1. InMg2Pd2 in No. 43: r²SCAN g(EF) 0.35 per eV per atom
2. GeInMg2 in No. 11: r²SCAN g(EF) 0.26 per eV per atom
3. PbPo3Sn2 in No. 71: r2SCAN+rVV10 g(EF) 0.009 per eV per atom
4. Co2FeTa in No. 123: r²SCAN g(EF) 0.62 per eV per atom
5. SnSiP in Cmcm: r2SCAN+rVV10 g(EF) 0.16 per eV per atom
6. Sr12Pd6Bi in Im-3: r²SCAN g(EF) 0.60 per eV per atom
7. AcRePO in P4/nmm: r²SCAN g(EF) 0.33 per eV per atom
8. B6NbTa2 in No. 191: r²SCAN g(EF) 0.34 per eV per atom
9. Co5Ga3 in No. 65: r²SCAN g(EF) 0.27 per eV per atom
10. B2 AuZn in Pm-3m: r²SCAN g(EF) 0.23 per eV per atom
11. Ni2Zn3 in No. 123: r²SCAN g(EF) 0.42 per eV per atom
12. Fe3IrNi6 in No. 11: r²SCAN g(EF) 0.68 per eV per atom